SrRu2GeAs (space group I4mm) | r2SCAN+SOC | energy of formation -0.67 eV/atom
SnGeSb$_{2}$Se$_{5}$ (space group #160) | r2SCAN+rVV10 | energy of formation -0.27 eV/atom
Mg$_{2}$Mn$_{3}$O$_{8}$ (magnesium manganese oxide) (space group #186) | HSE06 (remark: doubtful: the cells may differ in a second way, such as a distortion that only some of them made, so their differences needn't come from the stated change) | energy of formation -2.04 eV/atom
PdO2 (space group P-3m1) | rVV10 (remark: doubtful: it relaxed to a cell whose proportions differ from the given one's by over 8%) | energy of formation -0.50 eV/atom
Cu$_{2}$GaAlSe$_{4}$ (copper gallium aluminum selenide) (space group #121) | HSE06 | energy of formation -0.71 eV/atom
Ca$_{3}$AlO (calcium aluminum oxide) (space group #221) | HSE06 (remark: doubtful: it includes the strain energy of another functional's geometry) | energy of formation -1.30 eV/atom
LiYTe2 (space group I41/amd) | r²SCAN | energy of formation -1.52 eV/atom
BiGaS$_{3}$ (bismuth gallium sulfide) (space group #11) | PBEsol | energy of formation -0.50 eV/atom